Simulation summary

formula & space group & method & bulk modulus B0 [GPa] \\
\hline
SrCaMg₂Ag₄ & #166 & r2SCAN & 36 \\
CaMg₂Ga & #63 & r2SCAN & 40 \\
Hf₆RhSn₂ & #189 & r2SCAN & 130 \\
NiRhPd₄ & #12 & r2SCAN & 188 \\